First-principles data

hydroxylated (-111) surface of monoclinic HfO₂ with 2.3 terminal and 2.3 bridging OH groups per nm², surface O atom (bonded to 3 Hf, and to Hf of the adsorbate; 1.2 Å below the adsorbate-free surface's top heavy atom) beside the adsorbed product of the step O-Hf(C5H5)(NMe2)2* + H2O → O-Hf(C5H5)(NMe2)(OH)* + HNMe2 (earlier: HfCp(NMe2)3 binds at O-H and loses NMe2 as HNMe2), areal coverage of 0.76 per square nanometer
functional: r²SCAN ΔSCF on r²SCAN+rVV10 geometries
remark: its lab check passed, but had no case like this; the product may have lower forms
O 1s XPS binding energy referred to the vacuum level of the surface before adsorption and calibrated to a single measured peak: 535.17 eV
EB(O 1s) − EB(substrate O 1s): -0.04 eV
initial-state contribution to the O 1s core-level shift relative to the substrate peak: -0.09 eV
ΔBE_final(O 1s) vs. substrate peak: 0.05 eV